DFT results

Calculations on Cu4Ni8La5 (space group I-4m2, No. 119) with r2SCAN yield a formation energy per atom of -0.14 eV per atom.

With r2SCAN, we obtain for OsW6V (space group I4/mmm, No. 139) a formation energy per atom of 0.00 eV per atom.

Calculations on Mg3SbAs (space group C2/m, No. 12) with r2SCAN+rVV10 yield a total magnetic moment per atom of 0.00 Bohr magnetons per atom.

Calculations on Lu5IrBi2 (space group I4/mcm) with r2SCAN yield a V/N of 26.2 Å3/atom.

With r2SCAN+rVV10, we obtain for ReAg2Br6 (space group R-3, No. 148) a D_calc of 6.07 g/cm3, a ΔE vs. competing phases of -17 meV/atom and an atomization energy per atom of 3.01 eV per atom.

With PBE, we obtain for Sc6NiSnTe (space group P-6) a total magnetic moment per atom of 0.06 Bohr magnetons per atom.

With r2SCAN, we obtain for W2La3N7 (space group Fmm2, No. 42) a V/N of 14.0 Å3/atom.

Calculations on YbHfTa2Ge2 (space group P4mm) with r2SCAN (remark: the magnetic order is undecided) yield a maximum local magnetic moment of 0.42 μ_B, a magnetization of 0.11 T, a Fermi-level spin polarization magnitude of 59 % and a ferromagnetic stabilization energy relative to the lowest competing magnetic order of 1.9 meV per magnetic atom.

With r2SCAN+U, we obtain for ferric oxide (Fe2O3) (space group P-31c, No. 163) a D_calc of 5.17 g/cm3 and a ΔE vs. competing phases of 77 meV/atom. Experiment gives Fe2O3 (hematite, R-3c) a density of 5.26 g/cm³ (specific gravity).

With GW (G0W0@r2SCAN), we obtain for RbNaCdSe2 (space group I-4m2) (start: r²SCAN) a computed electronic band gap of 2.61 eV.

Calculations on Mg2Ca (space group P6/mmm, No. 191) (no spin) with PBE yield a computed electronic band gap of 0.00 eV.

Calculations on calcite LuBO3 (space group R-3c) (temperature: 1200) with PET-MAD corrected by r2SCAN, by classical dynamics at 300 K yield a linear expansion coefficient α at room temperature from MD with a DFT-corrected force field of 5.2 10⁻⁶/K.

Calculations on Ir2V2Ti3Ge (space group P-4m2, No. 115) with PBE yield a formation energy per atom of -0.51 eV per atom.

With HSE06, we obtain for LiGeBO4 (space group I-4, No. 82) a computed E_g (direct) of 6.95 eV.

Calculations on cesium uranate (Cs2UO4) (space group I4/mmm, No. 139) with PBE yield a V/N of 21.5 Å3/atom.

With r2SCAN, we obtain for ScLu3O6 (space group R3, No. 146) a formation energy per atom of -3.81 eV per atom.

Calculations on MgLiP (space group P63mc, No. 186) with r2SCANh yield a computed E_g (direct) of 3.17 eV, a D_calc of 1.91 g/cm3 and a ΔE vs. competing phases of 103 meV/atom.

With r2SCAN, we obtain for GaLaGe (space group P-3m1, No. 164) a total magnetic moment per atom of 0.00 Bohr magnetons per atom.

With r2SCAN+rVV10, we obtain for RbOH·3H2O (space group P1, No. 1) a V/N of 9.0 Å3/atom.

With r2SCAN, we obtain for Lu3O4Cl (space group Cmcm, No. 63) an ion-clamped dielectric constant (r²SCAN) of 3.68.

Calculations on C2NS2Cl3 (space group P-1, No. 2) (element: Cl) with r2SCAN+D4 yield a principal EFG component V_zz at Cl of 37.76 10²¹ V/m², a field-gradient asymmetry (V_xx − V_yy)/V_zz at the Cl nucleus of 0.32, a ³⁵Cl nuclear quadrupole coupling constant of 74.59 MHz and a ³⁵Cl nuclear quadrupole resonance frequency of 37.91 MHz.

Calculations on hexagonal InSc3 with PBE yield a formation energy per atom of -0.30 eV per atom.

Calculations on Mn3Co2NiO8 (space group C2/m, No. 12) with r2SCAN yield a D_calc of 5.44 g/cm3, a ΔE vs. competing phases of -4 meV/atom, an atomization energy per atom of 5.05 eV per atom and a DOS(E_F) of 0.11 per eV per atom.

With r2SCAN, we obtain for EuBeTaO5 (space group C2/c) (remark: the magnetic order is undecided) a total magnetic moment per atom of 0.75 Bohr magnetons per atom.